Compound, Space group, System, Method, Result
La4Po3Te, #221, -, DFT-PBEsol, mean density of states in a window of roughly ±0.4 eV centred on EF 0.720 states/eV per atom; maximum zone-centre phonon frequency ω_max of the modelled cell 139.3 cm⁻¹; ΔH_mix relative to LaPo (Fm-3m) and LaTe (Fm-3m) 5.929 meV per atom
TaAuAl, P4/nmm, "(100) surface, 8.5 Å film", DFT-r2SCAN, surface formation energy 1.97 J/m^2
BaPd2P, #141, "Au_Pd, on 1 of 16 sublattice sites", DFT-r2SCAN, ΔE_sub 0.08 eV
RuWO5 (100), #51, 5.8 Å thick film, DFT-r2SCAN, average nearest-neighbour interatomic distance 1.847 Å; distance between the top and bottom atomic planes of the slab 4.565 Å; shortest nearest-neighbor distance 1.750 Å
NaHgSe, #12, -, PET-OMat-S (machine-learned potential), bulk modulus B 10 GPa
SnPtS2Te2, Imm2, "(010) surface, 7.8 Å film", DFT-PBEsol, surface formation energy 0.33 J/m^2
Sb10Se3, #166, "neutral V_Sb (site 2 of 5), 52-atom supercell", vdW-DF-cx, mean density of states in a window of roughly ±0.4 eV centred on EF 0.236 states/eV per atom
Si7C4Ge3, P1, -, DFT-HSE06, mean density of states in a window of roughly ±0.4 eV centred on EF 0.066 states/eV per atom
ScZrAl, I4mm, "(110) surface, 11.1 Å film", DFT-r2SCAN, average nearest-neighbour interatomic distance 2.930 Å; distance between the top and bottom atomic planes of the slab 9.047 Å; shortest nearest-neighbor distance 2.833 Å
Mg2RuGa (10-10), #194, 3.7 Å thick film, DFT-PBEsol, surface formation energy 1.32 J/m^2
MnRhSb, F-43m, "(110) surface, 6.4 Å film", vdW-DF2, workfunction 4.74 eV
ScIn2N3 (010), #71, 4.6 Å thick film, DFT-PBEsol, valence band maximum below the vacuum level 4.28 eV